First-principles data

formula & symmetry & system & theory & result \\
\hline
Hf1 Mg1 Pt1 Zn1 & #216 & +1.5% biaxial strain in the (001) plane & MACE-MPA-0 (machine-learned potential) & E(ε) − E(0) 3.537 meV per atom; average in-plane normal stress (+ tensile, − compressive) 2.205 GPa \\
LT-TiPtGe & - & +1.6% biaxial strain in the (001) plane, other dimensions held & PET-OMat-S (machine-learned potential) & E(ε) − E(0) 8.986 meV per atom; average in-plane normal stress (+ tensile, − compressive) 4.690 GPa \\
Cd1 Hg4 Se2 Te3 & #44 & +1% biaxial strain in the (010) plane, other dimensions held & Stillinger-Weber (force field) & E(ε) − E(0) 2.000 meV per atom; average in-plane normal stress (+ tensile, − compressive) 1.004 GPa \\
Al1 Ga2 N1 P2 & #119 & -3% uniaxial strain along [001] & r2SCAN+rVV10 & E(ε) − E(0) 5.005 meV per atom; axial stress under uniaxial loading (tensile positive) -2.986 GPa \\
Al2 Mn1 V1 & #216 & -3% uniaxial strain along [110], other dimensions held & HISS & E(ε) − E(0) 5.732 meV per atom; axial stress under uniaxial loading (tensile positive) -7.637 GPa \\
Pb2 Se2 Sn1 Te1 & #164 & +4.5% biaxial strain in the (10-10) plane & SevenNet-0 (machine-learned potential) & E(ε) − E(0) 20.83 meV per atom; average in-plane normal stress (+ tensile, − compressive) 2.341 GPa \\
Al3 As1 P2 & #156 & +2.25% biaxial strain in the (0001) plane, other dimensions held & GFN1-xTB (tight binding) & E(ε) − E(0) 10.56 meV per atom; average in-plane normal stress (+ tensile, − compressive) 3.294 GPa \\
delafossite PdCoO2 & R-3m & +0.5% uniaxial strain along [0001] & PBEsol & E(ε) − E(0) 0.351 meV per atom; axial stress under uniaxial loading (tensile positive) 2.333 GPa \\
TlSe-type InGaTe$_{2}$ & - & +2% biaxial strain in the (110) plane & PBEsol & E(ε) − E(0) 4.534 meV per atom; average in-plane normal stress (+ tensile, − compressive) 1.224 GPa \\
AgCNS & Pnnm & +1.5% biaxial strain in the (001) plane, other dimensions held & r2SCAN+D3(BJ)+SOC & E(ε) − E(0) 1.646 meV per atom; average in-plane normal stress (+ tensile, − compressive) 0.862 GPa \\
orthorhombic SrCuO$_{2}$ & - & -2% biaxial strain in the (010) plane & PET-OMAD-S (machine-learned potential) & E(ε) − E(0) 5.722 meV per atom; average in-plane normal stress (+ tensile, − compressive) -3.373 GPa \\
delafossite CuAlO$_{2}$ & #166 & -1% biaxial strain in the (11-20) plane & rigid-ion Morse (force field) & E(ε) − E(0) 3.474 meV per atom; average in-plane normal stress (+ tensile, − compressive) -5.790 GPa \\